Computed values

According to r2SCAN+rVV10 with HSE06 band edges, a potassium substitutional on barium (K_Ba) in Ba2 Ga1 Te5 Y1 (Cmc21) (under growth conditions most conducive to the defect, on the 4a site at (0, 0.13, 0.36)) (remark: further charges may be stable) has a formation energy with Fermi level in mid gap of 0.55 eV. At the r2SCAN+U level, the (110) surface of cubic RbNiF3 (Pm-3m) (ending in half a plane of F over RbNiF) shows an outer atoms move out from slab middle (F) of -0.17 Å. At the hybrid DFT (HSE06) level, the (011) face of rubidium cadmium tribromide (RbCdBr3) (Pnma) (top layer Br, then Cd, from the bulk band edges) shows an electron affinity of 3.31 eV. At the DFT (r2SCAN) level, the (111) surface of V6Ni16Si7 (Fm-3m) (ending in 3 V over 3 Ni) shows a work function of 4.46 eV. According to r2SCAN+rVV10 with HSE06 band edges, a vacant cadmium site (Va_Cd) in Cd3 Se1 Te2 (Cc) (under growth conditions most conducive to the defect, on the 4a site at (0.02, 0.42, 0.02)) has a formation energy with Fermi level at valence band top (charge +2) of 1.70 eV, a formation energy with Fermi level at valence band top (charge +1) of 2.67 eV, a formation energy with Fermi level at valence band top (charge 0) of 1.95 eV, a formation energy with Fermi level at valence band top (charge -1) of 2.10 eV and a formation energy with Fermi level at valence band top (charge -2) of 2.93 eV. At the hybrid DFT (HSE06) level, a boron substitutional on silicon (B_Si) in 3C-carborundum (F-43m) (remark: shallow levels aren't counted) shows a highest stable charge of 0 e and a lowest stable charge of -1 e. According to DFT (r2SCAN), the (11-21) surface of LaCuIn (P-62m) (ending in half a plane of CuIn over La and, on the other side, ending in half a plane of CuIn over 2 Cu) has a mean surface energy of 1.03 J/m² and a mean tensile surface stress averaged over directions of 1.0 N/m. At the r2SCAN with HSE06 band edges level, a bismuth-on-platinum antisite defect (Bi_Pt) in pyrochlore bismuth platinate shows a unpaired electrons (charge +1) of 0.00, a unpaired electrons (charge 0) of 1 and a unpaired electrons (charge -1) of 0.00. According to DFT (r2SCAN), the (010) face of Ca2 Mn1 Nb1 O6 (P21/c) (top layer 2 O, then Ca) has a moment within spheres of topmost atoms (Mn) of 3.00 μB. According to r2SCAN+rVV10, the (10-1) face of C18H10Cl8CuF4N2S2 (P-1) (top layer H, then Cl) has a surface energy of 0.14 J/m2. At the r2SCAN with HSE06 band edges level, interstitial nitrogen (N_i) in Mg3 Mo1 N4 (Pmn21) (assuming phase equilibrium with the bulk decomposition products) (remark: further charges may be stable) shows a formation energy with Fermi level at valence band top (charge -3) of 15.07 eV. According to DFT (r2SCAN), the (131) face of La1 Rh1 Sn2 (Cmcm) (top layer Rh, then Sn) has a tensile surface stress averaged over directions of 0.7 N/m.